Computed values

* wurtzite AlN (P63mc), Ge on Al's site next to Ti on Al's site, charge -1, spin 1/2, about Cs symmetry, nucleus: N with 3 Al at 1.80 to 2.00 Å and 1 Ti at 1.88 Å, 1.88 Å from the atom with the most spin: r²SCAN on HSE06 geometries (remark: in a test radical the isotropic part was over 25% off the all-electron value) ¹⁴N isotropic hyperfine coupling constant -4.36 MHz, axial part b of the ¹⁴N hyperfine interaction (A∥ = a_iso + 2b) -0.53 MHz